Ir₃MgSb₃V₂ (#9) was studied in r²SCAN + SOC, where its magnitude of the valence-band spin splitting equals 57 meV, its spin splitting Δ_CB equals 0.00 meV and its linear spin-splitting coefficient of the conduction band equals 0.05 eV Å.
ordered Mg₀.₅Hg₀.₅S (#115) was studied in r²SCAN + SOC, where its magnitude of the valence-band spin splitting equals 12 meV, its linear spin-splitting coefficient for holes equals 0.21 eV Å, its spin splitting Δ_CB equals 0.00 meV and its linear spin-splitting coefficient of the conduction band equals 0.10 eV Å.
Within r²SCAN + SOC, CuOSSc (#129) is found to have a magnitude of the valence-band spin splitting of 0.00 meV, a linear spin-splitting coefficient for holes of 0.00 eV Å, a spin splitting Δ_CB of 0.00 meV and a linear spin-splitting coefficient of the conduction band of 0.00 eV Å.
BaMoO₄ (#11) was studied in r²SCAN + SOC, where its magnitude of the valence-band spin splitting equals 0.00 meV, its linear spin-splitting coefficient for holes equals 0.00 eV Å, its spin splitting Δ_CB equals 0.00 meV and its linear spin-splitting coefficient of the conduction band equals 0.00 eV Å.